Q: What does r2SCAN meta-GGA give for orthorhombic LaYIr2Zn intermetallic in Pmmn (at 4.5 GPa)?
A: The DOS within ~0.4 eV of E_F is 0.518 states/eV per atom.

Task: estimate the r2SCAN meta-GGA result for cubic MnFe11Ir4 intermetallic in Pm-3m ((001) in-plane biaxial strain of -1.6%).
Answer: DOS within ~0.4 eV of E_F 0.562 states/eV per atom, spin polarization around the Fermi energy -33.37 %, largest local spin magnetic moment μ_spin 3.524 μ_B, E_strain 4.951 meV atom⁻¹ and average in-plane normal stress (+ tensile, − compressive) -3.840 GPa

Q: What does r2SCAN meta-GGA give for Sr3Mo2Se7 in I4/mmm?
A: The DOS within ~0.4 eV of E_F is 0.530 states/eV per atom, the spin polarization around the Fermi energy is 73.52 % and the largest local spin magnetic moment μ_spin is 1.695 μ_B.

Q: What does rVV10 give for Zr2NbReS8 in Imm2 (+1.5% uniaxial strain along [001], other dimensions held)?
A: The DOS within ~0.4 eV of E_F is 0.328 states/eV per atom, the E_strain is 2.090 meV atom⁻¹ and the σ_uniaxial (tensile > 0) is 2.157 GPa.

Q: What does HSE12s give for Zr2WTi2C5 in R-3m?
A: The DOS within ~0.4 eV of E_F is 0.169 states/eV per atom.

Q: What does BEEF-vdW give for trigonal ordered Si1.5Sn0.5C in P3m1 ((0001) in-plane biaxial strain of +0.75%)?
A: The DOS within ~0.4 eV of E_F is 0.107 states/eV per atom, the E_strain is 1.422 meV atom⁻¹ and the average in-plane normal stress (+ tensile, − compressive) is 1.937 GPa.

Task: estimate the r2SCAN meta-GGA result for hexagonal vanadium molybdenum phosphide VMoP2 in P63/mmc.
Answer: DOS within ~0.4 eV of E_F 0.491 states/eV per atom

Q: What does HSE06 hybrid DFT give for trigonal Ge6 Pb1 Si5 in P3m1 (at 0.5 GPa)?
A: The DOS within ~0.4 eV of E_F is 0.111 states/eV per atom.

Task: estimate the DFT-LDA result for monoclinic barium ruthenium oxide Ba2Ru3O8 in C2/m (under biaxial strain of -3.6% in the (001) plane, other dimensions fixed).
Answer: DOS within ~0.4 eV of E_F 0.647 states/eV per atom

Task: estimate the DFT (PBEsol) result for triclinic Mn5FePt2Ni8 intermetallic in P-1 ((001) in-plane biaxial strain of -2%).
Answer: DOS within ~0.4 eV of E_F 1.300 states/eV per atom, spin polarization around the Fermi energy 18.09 %, largest local spin magnetic moment μ_spin 2.660 μ_B and average in-plane normal stress (+ tensile, − compressive) -5.046 GPa

Q: What does HSE06+D3(BJ) give for orthorhombic Mo1 Re1 Se8 V1 W1 in Pmm2?
A: The DOS within ~0.4 eV of E_F is 0.292 states/eV per atom.

Q: What does DFT-LDA give for V4AgAuS8 in Cm (at 3 GPa)?
A: The DOS within ~0.4 eV of E_F is 0.578 states/eV per atom.

Q: What does DFT (PBEsol) give for orthorhombic cadmium lead copper oxide CdPbCu4O6 in Pmm2 (using the CaCdCu4O6 cell parameters)?
A: The DOS within ~0.4 eV of E_F is 0.341 states/eV per atom.

Q: What does DFT-LDA give for rhombohedral zirconium oxide Zr5O8 in R-3m?
A: The DOS within ~0.4 eV of E_F is 0.235 states/eV per atom.

Q: What does DFT (PBEsol) give for orthorhombic LaPdAl intermetallic in Pnma?
A: The DOS within ~0.4 eV of E_F is 0.524 states/eV per atom, the Hill-averaged shear modulus G_H is 26.82 GPa, the E_VRH is 72.79 GPa, the Poisson's ratio (Hill) is 0.357, the longitudinal wave velocity of the polycrystalline aggregate is 4.123 km s⁻¹ and the transverse elastic wave velocity in the polycrystal is 1.944 km s⁻¹.

Q: What does TPSS give for trigonal zirconium niobium aluminum carbide Zr3NbAl2C2 in P-3m1 (P-3m1 atomic arrangement with 17% mixed pairs)?
A: The DOS within ~0.4 eV of E_F is 0.394 states/eV per atom.